Simulation summary

DD-PBE0 on HSE06 geometries predicts that the Mg-N pair (Mg(Ga)–N(O)) in monoclinic Ga2O3 (charge +3, spin 1/2, on the O site with 3 Ga at a mean 1.91 Å and the Ga site with 6 O at a mean 2.00 Å, about C1 symmetry, nucleus: Mg with 5 O at 1.93 to 2.17 Å, part of the defect, 2.62 Å from the atom with the most spin) (remark: the sign means little, as η is near 1) has a ²⁵Mg NQCC of -12.3 MHz.
LAK on r2SCAN geometries gives an O atom (bonded to 2 In and 2 Zn; 3.41 Å from the defect) at an O vacancy (charge +2; the missing O was bonded to 2 In and 2 Zn; nearest metals Zn at 1.8 Å, Zn at 2.0 Å, In at 2.4 Å, In at 2.4 Å and Ga at 3.1 Å) in amorphous phase of In-Ga-Zn-O with 5:1:3 cation stoichiometry (remark: such values missed their lab check; a learned potential made the glass; includes a lasting rearrangement of the glass) a C_Q(¹⁷O) of -2.03 MHz.
DD-PBE0 on HSE06 geometries predicts that the Al-O pair (Al(Si)–O(N)) in sinoite (Si2N2O) (q = -1, S = 1/2, approximately C1 symmetry) (remark: this charge is never the stable one) has a combined contribution of all aluminum atoms to the net spin magnetisation of 0.00 electrons, a combined contribution of all nitrogen atoms to the net spin magnetisation of 0.21 electrons, a combined contribution of all oxygen atoms to the net spin magnetisation of 0.14 electrons and a combined contribution of all silicon atoms to the net spin magnetisation of 0.65 electrons.
r2SCAN ΔSCF predicts that the Sc-Si pair (Sc(Zr)–Si(Zr)) in m-ZrO2 (charge -1, atom: O with 1 Si at 1.65 Å, 1 Zr at 2.22 Å and 1 Sc at 2.31 Å, 1.7 Å from the defect) (remark: such values missed their lab check) has a ΔEB(O 1s) relative to the same site in the perfect lattice of 0.49 eV, an O 1s XPS chemical shift vs. the mean of all oxygen sites in the defect-free crystal of 0.26 eV, an initial-state contribution to the O 1s core-level shift relative to the same site in the perfect crystal of 0.09 eV and a final-state contribution to the O 1s core-level shift relative to the same site in the perfect crystal of 0.40 eV.
PBEsol ΔSCF on HSE06 geometries gives an O atom (bonded to 2 Si at 1.61 to 1.65 Å with an angle of 134°; 3.4 Å from the defect's centre; 1.3 Å into the amorphous SiO2 from the interface) at a Ge dangling bond (backed by two Si and one Ge) (charge -1; 0.7 Å into the Si0.5Ge0.5 from the interface) in a stack of relaxed-Si0.5Ge0.5(001)/SiO2 heterostructure (remark: atoms' shifts narrowly missed their lab check; one small model of the interface; the alloy is an ordered stand-in) an O 1s core-level shift relative to the same atom in the defect-free structure of -0.67 eV, an initial-state O 1s binding energy shift relative to the same atom in the defect-free structure of -0.59 eV and an O 1s ΔBE, final-state part (with defect minus without, same atom) of -0.08 eV.
DFT (PBEsol) gives Al0.75Sc0.25N, layered hexagonal, buckling suppressed by constraint, cation-site dopants Ca (8.33%) and Ti (8.33%) (stress-free, Al28Sc12Ti4Ca4N48 SQS supercell, one configuration) (remark: not checked against measurements) a cell length a of 3.469 Å and a c-axis lattice parameter of 4.313 Å.
r2SCAN+rVV10 predicts that a Pt adatom on I-covered Pt(111) (θ = 0.25 ML) (remark: this method missed its lab check on metal adatoms; the adatom is metastable, as it's lower once it enters or rearranges the surface; the slab's magnetism may be an artefact; the added element's arrangement is assumed) has an adsorption energy referenced to the isolated gas-phase atom (negative if bound) of -5.554 eV.
LAK + Landauer transport predicts that Ag at the symmetric (11-22)[1-100] tilt GB in Ru (hcp) (dopant on Ru site, 1.06 dopant atoms/nm²) (remark: the same calculation in r2SCAN missed its lab check on pure metals' clean boundaries; may not be converged) has a ΔγGB (specific resistance change from the clean GB) of 0.063 fΩ m², a specific resistance (resistance × area) of 0.456 fΩ m², a R̄ of 43.5 % and a specific Landauer conductance (per unit area) of 0.9529 ×10¹⁵ S/m².